Formula; Space group; Case; Functional; Remark; ΔE relative to P63mc [meV atom⁻¹]
SiC; P63/mmc; -; PET-OMat-S (machine-learned potential); -; 786.2
GaN; P-6m2, hexagonal; -; PBEsol+D3(BJ); doubtful: it includes the strain energy of another functional's geometry; 543.1
B1-MoN; Fm-3m; -; PET-OMat-S (machine-learned potential); -; 369.8
wurtzite ZnS; P63mc; started as wurtzite; GGA-PBE; -; 1.41
Zn2SSe; P-4m2, tetragonal; -; r²SCAN; doubtful: it includes the strain energy of another functional's geometry; -4.42
WN; F-43m, cubic; -; SCAN; doubtful: it includes the strain energy of another functional's geometry; 477.3
MgSe; R3m, rhombohedral; -; r²SCAN+D4; -; -1.70
NaCl-type GaTe; -; -; DFT-LDA; doubtful: it includes the strain energy of another functional's geometry; 37.00